DFT results

| Compound | Symmetry | Functional | Remark | Result | lab value |
|---|---|---|---|---|---|
| AGSe (AgGaSe2) | Ibam | MACE-MPA-0 (machine-learned potential) | doubtful: it relaxed to a cell whose proportions differ from the given one's by over 8% | ΔH_f -0.40 eV/atom | AgGaSe2 (I-42d): formation enthalpy -0.6203 eV/atom (298 K, EMF) |
| Pt2MoS6 | C2/m | LDA | - | DOS near E_F (about ±0.2 eV) 0.526 states/eV per atom; DOS spin polarization near E_F 35.26 %; largest local magnetic moment (spin contribution) 0.947 μB | - |